First-principles data

Formula; Symmetry; System; Theory; Remark; Activation energy of diffusion at a fixed vacancy concentration [eV]
Ti₂CN; I4₁/amd, #141; cobalt diffusing by the vacancy mechanism, alloy with ordered site occupancy, diffusing atom at a Ti lattice site, forming a pair with a missing Ti atom; PBEsol on r2SCAN geometries; the same calculation in r2SCAN missed its lab check; 3.51
NiSi; Pnma; Y migration by the vacancy mechanism, on Ni's site, paired with a vacancy of Ni, axes b < a < c; RPBE on r2SCAN geometries; the same calculation in r2SCAN missed its lab check; 0.51
HfN; Fm3̄m, #225; silicon diffusing by the vacancy mechanism, substituting for Hf, as a complex with a vacant Hf site; optB86b-vdW on r2SCAN geometries; the same calculation in r2SCAN missed its lab check; 3.92
NiAl; Pm-3m; Ta migration by the vacancy mechanism, on Al's site, paired with a vacancy of Al; optB86b-vdW on r2SCAN geometries; "the same calculation in r2SCAN missed its lab check; an upper bound"; 1.64
V₂AlC; P6₃/mmc, #194; cobalt diffusing by the vacancy mechanism, substituting for Al, as a complex with a vacant Al site; PBEsol on r2SCAN geometries; the same calculation in r2SCAN missed its lab check; 0.95
TaC; Fm3̄m, #225; silver diffusing by the vacancy mechanism, substituting for Ta, as a complex with a vacant Ta site; optB86b-vdW on r2SCAN geometries; the same calculation in r2SCAN missed its lab check; 4.61
CuAl₂; I4/mcm, #140; silicon diffusing by the vacancy mechanism, substituting for Al, as a complex with a vacant Al site; optB86b-vdW on r2SCAN geometries; "the same calculation in r2SCAN missed its lab check; an upper bound"; 0.64
MoSi₂; I4/mmm, #139; gold diffusing by the vacancy mechanism, substituting for Si, as a complex with a vacant Si site; PBEsol on r2SCAN geometries; "the same calculation in r2SCAN missed its lab check; may not be converged with the cell's size"; 0.87
RuAl; Pm3̄m, #221; platinum diffusing by the vacancy mechanism, substituting for Ru, as a complex with a vacant Ru site; optB86b-vdW on r2SCAN geometries; the same calculation in r2SCAN missed its lab check; 2.18
TiSi₂; Fddd, #70; molybdenum diffusing by the vacancy mechanism, Ti-site substitutional–vacancy pair, vacancy also on the Ti site, a shortest and c longest axis; optB86b-vdW on r2SCAN geometries; the same calculation in r2SCAN missed its lab check; 4.86
V2N; P-31m; W migration by the vacancy mechanism, on V's site, paired with a vacancy of V; PBEsol on r2SCAN geometries; "the same calculation in r2SCAN missed its lab check; a lower path may be missing"; 3.16
TaB2; P6/mmm; Cu migration by the vacancy mechanism, on Ta's site, paired with a vacancy of Ta; PBEsol on r2SCAN geometries; the same calculation in r2SCAN missed its lab check; 5.39
TiB₂; P6/mmm, #191; ruthenium diffusing by the vacancy mechanism, substituting for Ti, as a complex with a vacant Ti site; RPBE on r2SCAN geometries; "the same calculation in r2SCAN missed its lab check; may not be converged with the cell's size"; 4.75
WSi₂; I4/mmm, #139; ruthenium diffusing by the vacancy mechanism, substituting for W, as a complex with a vacant W site; optB86b-vdW on r2SCAN geometries; "the same calculation in r2SCAN missed its lab check; may not be converged with the cell's size; an upper bound"; 6.25
Mo₂C; Pbcn, #60; aluminum diffusing by the vacancy mechanism, substituting for Mo, with an Mo vacancy partner, cell setting a < c < b; PBEsol on r2SCAN geometries; the same calculation in r2SCAN missed its lab check; 2.64
TaN; P6̄m2, #187; silicon diffusing by the vacancy mechanism, substituting for N, as a complex with a vacant N site; DFT-r2SCAN; "this method missed its lab check; may not be converged with the cell's size"; 4.08